When PbNbS2 [P63/mmc] is calculated with r2SCAN, the formation energy per atom is -1.0 eV per atom. We ran r2SCAN on LaBiAl2O6 [R3] and found that its mean atomic volume is 11 Å³/atom. We ran PBE on MgRh6P4 [P-6m2] and found that its density ρ is 8.27 g cm⁻³, its formation energy with respect to competing phases is 16 meV/atom, its E_coh per atom is 5.28 eV per atom and its density of states at the Fermi level is 0.47 per eV per atom. When Sr4CoTaO8 [Cmmm] is calculated with r2SCAN (remark: without LO-TO splitting), the ω_max(Γ) is 860 cm⁻¹. We ran HSE06 on rock-salt scandium nitride [Fm-3m] and found that its magnetization M is 0.0 μB per atom. When Ga2GeI2 [I-4m2] (temperature: 300, bands: hse06, carriers: holes, doping: 19) is calculated with perturbation theory (r2SCAN), the high-frequency dielectric constant used as input to AMSET is 7.3. We ran r2SCAN on disilicon dinitride oxide [Cc] and found that its calculated electronic band gap is 5.7 eV. When defect chalcopyrite HgIn2Te4 [I-4] is calculated with r2SCAN, the density ρ is 6.15 g cm⁻³, the formation energy with respect to competing phases is -22 meV/atom and the E_coh per atom is 2.46 eV per atom. Measurements on it find a density of 6.3 g/cm³ (defect chalcopyrite (uncertain)). When ZnPd(CN)4 [P42/mcm] is calculated with r2SCAN, of the electrons alone, at long wavelengths, the refr. index is 1.610 and the double refraction is 0.125. We ran r2SCAN+rVV10 on Cs2AuP [Cmcm] and found that its magnetization M is 0.0 μB per atom. We ran optB86b-vdW on tellurium monoiodide [Cm] and found that its magnetization M is 0.0 μB per atom. When AlHf2SbTe2 [P-4m2] is calculated with r2SCAN+rVV10, the formation energy per atom is -0.7 eV per atom.